{"formula": "bilayer of GaSe-type GaInS2 (S-Ga-In-S from the bottom) on PtSe2 midway between AbC AbbA and AbC BccB stacking", "case": "stacking order: bottom → top, anions: uppercase, in-plane lattices: strained to match", "xc": "optB86b-vdW", "remark": "not checked against measurements; sensitive to the choice of valence shells", "energy relative to AbC AbbA stacking [meV per unit cell]": 25.00, "interlayer gap Δz between the interfacial atomic planes [Å]": 3.156}
{"formula": "single GaSe-type AlSe layer on a single SnS2 layer in parallel orientation and AbC BccB registry", "case": "stacking order: bottom → top, anions: uppercase, in-plane lattices: strained to match", "xc": "r2SCAN+rVV10", "remark": "not checked against measurements", "energy relative to AbC AbbA stacking [meV per unit cell]": -1.25, "interlayer gap Δz between the interfacial atomic planes [Å]": 3.219, "potential step (top vacuum minus bottom vacuum) [mV]": 88.4, "interlayer shear mode (SM) frequency for rigid layers [cm^-1]": 16.4, "rigid-layer LBM frequency [cm^-1]": 31.0, "areal density of electrons transferred from the bottom to the top layer [×10¹² cm⁻²]": -2.79}
{"formula": "a bilayer of GaSe-type GaInS2 (S-Ga-In-S from the bottom) on SnS2 with its upper layer shifted 1/6 of the cell's long diagonal from AbC CaaC stacking", "case": "sites lettered from the bottom, anions in capitals, strained to a common lattice, AbC AbbA is at 1/3", "xc": "r2SCAN+rVV10", "remark": "not checked against measurements", "energy relative to AbC AbbA stacking [meV per unit cell]": 47.02, "interlayer gap Δz between the interfacial atomic planes [Å]": 3.499, "potential step (top vacuum minus bottom vacuum) [mV]": -414.2}
{"formula": "parallel bilayer of GaSe-type AlSe on PtSe2 midway between AbC AbbA and AbC BccB stacking", "case": "stacking order: bottom → top, anions: uppercase, in-plane lattices: strained to match", "xc": "r2SCAN+rVV10", "remark": "not checked against measurements", "energy relative to AbC AbbA stacking [meV per unit cell]": 13.22, "interlayer gap Δz between the interfacial atomic planes [Å]": 3.353, "potential step (top vacuum minus bottom vacuum) [mV]": 173.1}